Calculations on the product complex of the gas-phase protolysis IrCp(CO)2 + CH3OH → Ir(CH3O)(CO)2 + CpH (spin singlet) with ωB97X-D3(BJ) yield a ΔS(298 K, 1 bar) relative to separated reactants of -156.6 J/(mol K) and a net Hirshfeld charge on the first reactant moiety of 0.21 e. Calculations on an O atom (neighbours Ga at 1.86 Å (which has 4 O), Ga at 1.88 Å (5 O), Zn at 2.04 Å (5 O), Ga at 2.31 Å (5 O)) in a-In–Ga–Zn–O with cation ratio In:Ga:Zn = 4:2:3 (undefected host, quenched structure no. 6) with LAK ΔSCF on r²SCAN geometries (remark: not checked against measurements; a learned potential made the glass) yield a ΔBE(O 1s) relative to the O mean in the defect-free film of 0.40 eV. Calculations on Ni2VAl (space group Fm-3m) (r2SCAN structure) with LAK (remark: the lattice has imaginary phonons at 295 K in one or more functionals) yield a product of bulk resistivity and electron mean free path, ρ₀λ, for constant mean free path of 11.1 ×10⁻¹⁶ Ω m². With ωB97M-V//PBE0-D3(BJ), we obtain for the gas-phase reaction CoCp(CO)2 + H2O → Co(OH)(CO)2 + CpH (remark: not checked against measurements; the products need a change of spin; the barrier from the reactants' complex may be much higher) an enthalpy of activation at 298 K (one step, relative to separated reactants) of 165.3 kJ/mol, a ΔG‡ (298 K, 1 bar), one step, relative to separated reactants of 208 kJ/mol, a ΔG‡ (500 K, 1 bar), one step, relative to separated reactants of 239 kJ/mol and a ΔG‡ (700 K, 1 bar), one step, relative to separated reactants of 269 kJ/mol. With PW6B95-D3(BJ)//ωB97X-D3(BJ), we obtain for the gas-phase protolysis BCl3 + HI → BCl2I + HCl (remark: the same calculation in ωB97M-V missed its lab check on activation energies) an activation enthalpy ΔH‡ at 298 K for the singlet pathway from isolated reactants of 98.9 kJ/mol. With rev-vdW-DF2, we obtain for the surface reaction Ru(PF2)(PF3)2_ads → Ru(PF3)2_ads + PF2_ads over Ru(0001) (remark: this method puts whole depositions too far uphill) a reaction energy with each species adsorbed separately of 0.26 eV. With r²SCAN with semicore states, we obtain for an O atom (bonded to 3 Ga at 1.90 to 2.01 Å) in am-Ga2O3 (undefected host, quenched structure no. 3) (remark: such values missed their lab check; a learned potential made the glass) a ¹⁷O quadrupolar coupling constant C_Q of 7.07 MHz. With r2SCAN, we obtain for the O-site F dopant in amorphous InGaZnO (In/Ga/Zn = 5/1/6) (E_F = E_CBM, chemical potentials from ½F2 and ½O2, O site with In–O bonds of 2.03 and 2.09 Å and Zn–O bonds of 2.05 and 2.44 Å before substitution) (remark: a learned potential made the glass; not checked against measurements; one site in one model; in a larger cell the conduction band may take its electrons) an energy of formation for charge state -1 of 0.43 eV.